Computed values

crystal  symmetry  functional  remark  result
GaBa₂Ge  Amm2  r2SCAN+rVV10  -  Wulff shape elongation 1.13; flatness of the equilibrium crystal habit 1.56; area fraction of the dominant facet family in the Wulff shape 41 %; area-averaged γ of the equilibrium crystal shape (ECS) 0.55 J m⁻²; formation energy ΔE_f for a 5 nm crystallite -0.465 eV per atom; degree of sphericity of the equilibrium crystal habit 0.86
LiCu2PSe4  I-42m  r2SCAN+rVV10  with most of the surface rearranged  Wulff shape elongation 1.03; flatness of the equilibrium crystal habit 1; area fraction of the dominant facet family in the Wulff shape 69 %; area-averaged γ of the equilibrium crystal shape (ECS) 0.46 J m⁻²; formation energy ΔE_f for a 5 nm crystallite -0.349 eV per atom; degree of sphericity of the equilibrium crystal habit 0.92
Pd₈Sc  I4/mmm  r2SCAN+rVV10  -  Wulff shape elongation 1.02; flatness of the equilibrium crystal habit 1; area fraction of the dominant facet family in the Wulff shape 48 %; area-averaged γ of the equilibrium crystal shape (ECS) 1.963 J m⁻²; formation energy ΔE_f for a 5 nm crystallite -0.184 eV per atom; degree of sphericity of the equilibrium crystal habit 0.95
Ta5GaB2  I4/mcm  r2SCAN  -  Wulff shape elongation 1; flatness of the equilibrium crystal habit 1.08; area fraction of the dominant facet family in the Wulff shape 34 %; area-averaged γ of the equilibrium crystal shape (ECS) 2.97 J m⁻²; formation energy ΔE_f for a 5 nm crystallite -0.246 eV per atom; degree of sphericity of the equilibrium crystal habit 0.97
Ba5Cr5O14  P-3m1  r2SCAN  -  Wulff shape elongation 1.15; flatness of the equilibrium crystal habit 1; area fraction of the dominant facet family in the Wulff shape 31 %; area-averaged γ of the equilibrium crystal shape (ECS) 0.88 J m⁻²; formation energy ΔE_f for a 5 nm crystallite -2.615 eV per atom; degree of sphericity of the equilibrium crystal habit 0.953
AgBa₂O₃  Immm  r2SCAN  -  Wulff shape elongation 1.03; flatness of the equilibrium crystal habit 1.064; area fraction of the dominant facet family in the Wulff shape 54 %; area-averaged γ of the equilibrium crystal shape (ECS) 0.55 J m⁻²; formation energy ΔE_f for a 5 nm crystallite -1.954 eV per atom; degree of sphericity of the equilibrium crystal habit 0.84
RuSc₂  I4/mmm  r2SCAN  -  Wulff shape elongation 1; flatness of the equilibrium crystal habit 1.91; area fraction of the dominant facet family in the Wulff shape 32 %; area-averaged γ of the equilibrium crystal shape (ECS) 1.387 J m⁻²; formation energy ΔE_f for a 5 nm crystallite -0.276 eV per atom; degree of sphericity of the equilibrium crystal habit 0.89
BeCo₂Ti  Fm3̄m  r2SCAN  -  Wulff shape elongation 1; flatness of the equilibrium crystal habit 1; area fraction of the dominant facet family in the Wulff shape 44 %; area-averaged γ of the equilibrium crystal shape (ECS) 3.051 J m⁻²; formation energy ΔE_f for a 5 nm crystallite -0.097 eV per atom; degree of sphericity of the equilibrium crystal habit 0.97
Lu₂Ba₃O₆  I4/mmm  r2SCAN  -  Wulff shape elongation 1; flatness of the equilibrium crystal habit 1.02; area fraction of the dominant facet family in the Wulff shape 39 %; area-averaged γ of the equilibrium crystal shape (ECS) 0.77 J m⁻²; formation energy ΔE_f for a 5 nm crystallite -3.157 eV per atom; degree of sphericity of the equilibrium crystal habit 0.899
HfLaSbO₆  P312  r2SCAN  -  Wulff shape elongation 1; flatness of the equilibrium crystal habit 1.23; area-averaged γ of the equilibrium crystal shape (ECS) 1.09 J m⁻²; formation energy ΔE_f for a 5 nm crystallite -2.822 eV per atom; degree of sphericity of the equilibrium crystal habit 0.92
distrontium rhodate  I4/mmm  r2SCAN  -  Wulff shape elongation 1; flatness of the equilibrium crystal habit 1.22; area fraction of the dominant facet family in the Wulff shape 39 %; area-averaged γ of the equilibrium crystal shape (ECS) 0.95 J m⁻²; formation energy ΔE_f for a 5 nm crystallite -2.094 eV per atom; area fraction of {001} facets in the Wulff shape 39.3 %
Hf2CSb  P63/mmc  r2SCAN  -  Wulff shape elongation 1; flatness of the equilibrium crystal habit 1.159; area fraction of the dominant facet family in the Wulff shape 51 %; area-averaged γ of the equilibrium crystal shape (ECS) 1.45 J m⁻²; formation energy ΔE_f for a 5 nm crystallite -0.629 eV per atom; degree of sphericity of the equilibrium crystal habit 0.94
NaBaNb2O6  P4/mmm  r2SCAN  with most of the surface rearranged  Wulff shape elongation 1; flatness of the equilibrium crystal habit 1.06; area fraction of the dominant facet family in the Wulff shape 34 %; area-averaged γ of the equilibrium crystal shape (ECS) 1.16 J m⁻²; formation energy ΔE_f for a 5 nm crystallite -2.811 eV per atom; degree of sphericity of the equilibrium crystal habit 0.93
Ir₃ScB₂  P6/mmm  r2SCAN  -  Wulff shape elongation 1; flatness of the equilibrium crystal habit 1.03; area-averaged γ of the equilibrium crystal shape (ECS) 2.032 J m⁻²; formation energy ΔE_f for a 5 nm crystallite -0.481 eV per atom; degree of sphericity of the equilibrium crystal habit 0.96
Ta₃RhS₆  P6₃22  r2SCAN+rVV10  with most of the surface rearranged  Wulff shape elongation 1; flatness of the equilibrium crystal habit 1.51; area fraction of the dominant facet family in the Wulff shape 40 %; area-averaged γ of the equilibrium crystal shape (ECS) 1.26 J m⁻²; formation energy ΔE_f for a 5 nm crystallite -0.990 eV per atom; degree of sphericity of the equilibrium crystal habit 0.92
AlMoB MAB phase  -  r2SCAN+rVV10  -  Wulff shape elongation 1.02; flatness of the equilibrium crystal habit 1.2; area fraction of the dominant facet family in the Wulff shape 46 %; area-averaged γ of the equilibrium crystal shape (ECS) 2.55 J m⁻²; formation energy ΔE_f for a 5 nm crystallite -0.247 eV per atom; degree of sphericity of the equilibrium crystal habit 0.92
NiCaP₂O₇  P1̄  r2SCAN+U  -  Wulff shape elongation 1.173; flatness of the equilibrium crystal habit 1.41; area fraction of the dominant facet family in the Wulff shape 26 %; area-averaged γ of the equilibrium crystal shape (ECS) 0.56 J m⁻²; formation energy ΔE_f for a 5 nm crystallite -2.547 eV per atom; degree of sphericity of the equilibrium crystal habit 0.85
Zr₃ScN  Pmn2₁  r2SCAN  -  Wulff shape elongation 1.05; flatness of the equilibrium crystal habit 1.148; area fraction of the dominant facet family in the Wulff shape 38 %; area-averaged γ of the equilibrium crystal shape (ECS) 1.72 J m⁻²; formation energy ΔE_f for a 5 nm crystallite -0.549 eV per atom; degree of sphericity of the equilibrium crystal habit 0.95
Ga₈Co₂Mn  Cmmm  r2SCAN  -  Wulff shape elongation 1.128; flatness of the equilibrium crystal habit 1.01; area fraction of the dominant facet family in the Wulff shape 23 %; area-averaged γ of the equilibrium crystal shape (ECS) 1.16 J m⁻²; formation energy ΔE_f for a 5 nm crystallite 0.000 eV per atom; degree of sphericity of the equilibrium crystal habit 0.95
SnZnY  P6₃/mmc  r2SCAN  -  Wulff shape elongation 1; flatness of the equilibrium crystal habit 1.12; area-averaged γ of the equilibrium crystal shape (ECS) 1.09 J m⁻²; formation energy ΔE_f for a 5 nm crystallite -0.482 eV per atom; degree of sphericity of the equilibrium crystal habit 0.93
Ti₂Ba₃O₆  I4/mmm  r2SCAN  -  Wulff shape elongation 1; flatness of the equilibrium crystal habit 2.11; area fraction of the dominant facet family in the Wulff shape 48 %; area-averaged γ of the equilibrium crystal shape (ECS) 0.59 J m⁻²; formation energy ΔE_f for a 5 nm crystallite -3.011 eV per atom; degree of sphericity of the equilibrium crystal habit 0.84
Bi2Ta6O19  P63/mcm  r2SCAN  -  Wulff shape elongation 1.2; flatness of the equilibrium crystal habit 1; area-averaged γ of the equilibrium crystal shape (ECS) 0.97 J m⁻²; formation energy ΔE_f for a 5 nm crystallite -2.547 eV per atom
RuZrAs  P6̄2m  r2SCAN  -  Wulff shape elongation 1; flatness of the equilibrium crystal habit 1.07; area fraction of the dominant facet family in the Wulff shape 74 %; area-averaged γ of the equilibrium crystal shape (ECS) 1.53 J m⁻²; formation energy ΔE_f for a 5 nm crystallite -0.742 eV per atom; degree of sphericity of the equilibrium crystal habit 0.92
SnDy₃Se₂  Immm  r2SCAN+rVV10  -  Wulff shape elongation 1.05; flatness of the equilibrium crystal habit 1.018; area-averaged γ of the equilibrium crystal shape (ECS) 0.79 J m⁻²; formation energy ΔE_f for a 5 nm crystallite -1.522 eV per atom; degree of sphericity of the equilibrium crystal habit 0.82
Ba2SrUO6  P21/c  r2SCAN+rVV10  -  Wulff shape elongation 1.03; flatness of the equilibrium crystal habit 1.026; area fraction of the dominant facet family in the Wulff shape 29 %; area-averaged γ of the equilibrium crystal shape (ECS) 1.08 J m⁻²; formation energy ΔE_f for a 5 nm crystallite -3.246 eV per atom; degree of sphericity of the equilibrium crystal habit 0.95
Hg₂TeSe  R3m  r2SCAN+rVV10  -  Wulff shape elongation 1.09; flatness of the equilibrium crystal habit 1; area fraction of the dominant facet family in the Wulff shape 51 %; area-averaged γ of the equilibrium crystal shape (ECS) 0.26 J m⁻²; formation energy ΔE_f for a 5 nm crystallite -0.112 eV per atom; degree of sphericity of the equilibrium crystal habit 0.92
GaTi₂  P6₃/mmc  r2SCAN  -  Wulff shape elongation 1; flatness of the equilibrium crystal habit 1.05; area fraction of the dominant facet family in the Wulff shape 52 %; area-averaged γ of the equilibrium crystal shape (ECS) 1.88 J m⁻²; formation energy ΔE_f for a 5 nm crystallite -0.219 eV per atom; degree of sphericity of the equilibrium crystal habit 0.94
AcMnO3  Pm-3m  r2SCAN  -  Wulff shape elongation 1; flatness of the equilibrium crystal habit 1; area-averaged γ of the equilibrium crystal shape (ECS) 1.213 J m⁻²; formation energy ΔE_f for a 5 nm crystallite -2.895 eV per atom; degree of sphericity of the equilibrium crystal habit 0.92
TaFeB3  Cmcm  r2SCAN  -  Wulff shape elongation 1.02; flatness of the equilibrium crystal habit 1.04; area-averaged γ of the equilibrium crystal shape (ECS) 2.236 J m⁻²; formation energy ΔE_f for a 5 nm crystallite -0.365 eV per atom; degree of sphericity of the equilibrium crystal habit 0.90
Ni₂Li₂N  P4/mmm  r2SCAN  -  Wulff shape elongation 1; flatness of the equilibrium crystal habit 1.15; area fraction of the dominant facet family in the Wulff shape 39 %; area-averaged γ of the equilibrium crystal shape (ECS) 1.13 J m⁻²; formation energy ΔE_f for a 5 nm crystallite -0.172 eV per atom
FeHfSi₂  Immm  r2SCAN  -  Wulff shape elongation 1.1; flatness of the equilibrium crystal habit 1.036; area fraction of the dominant facet family in the Wulff shape 19 %; area-averaged γ of the equilibrium crystal shape (ECS) 2.02 J m⁻²; formation energy ΔE_f for a 5 nm crystallite -0.356 eV per atom
Sc₅Sb₄Se  Immm  r2SCAN+rVV10  -  Wulff shape elongation 1.01; flatness of the equilibrium crystal habit 1.004; area-averaged γ of the equilibrium crystal shape (ECS) 0.69 J m⁻²; formation energy ΔE_f for a 5 nm crystallite -1.119 eV per atom; degree of sphericity of the equilibrium crystal habit 0.81